First-principles data

| compound | symmetry | functional | result |
|---|---|---|---|
| tetragonal ordered Ba0.5Ca0.5Te2 | P4/nbm | HSE06 | computed band gap 0.8 eV |
| Zr2Rh5Ir | Pbam | r2SCAN | spectral width of the hyperbolic regime 0.00 eV; average imaginary part of the interband relative permittivity (800–2500 nm) 43 |
| Mg4ZrRh5 | P4/mmm | r2SCAN | reflectance (λ = 450 nm) 49 %; reflectance (λ = 550 nm) 52 %; reflectance (λ = 633 nm) 54 %; reflectance (λ = 650 nm) 54 % |
| monoclinic GaInZnTe2S2 | C2 | r²SCAN+rVV10 | zz component of the Te electric-field-gradient tensor in its principal axis system -28.5 ×10²¹ V/m²; EFG asymmetry parameter η at the Te site 0.49; zz component of the S electric-field-gradient tensor in its principal axis system -10.2 ×10²¹ V/m²; EFG asymmetry parameter η at the S site 0.31; magnitude of C_Q(S) 17.1 MHz; position of the highest-frequency peak in the sulfur NQR spectrum 8.70 MHz |